We ran SevenNet-l3i5 (machine-learned potential) on Ba3Zr2HfO9 (space group P-3m1) and found that its modulus of rigidity (Hill average) is 91.45 GPa, its Young's modulus E in the Hill approximation is 228.4 GPa, its elastic stiffness c11 is 269.6 GPa, its elastic stiffness c12 is 88.46 GPa, its elastic stiffness c13 is 96.89 GPa and its elastic stiffness c33 is 260.8 GPa.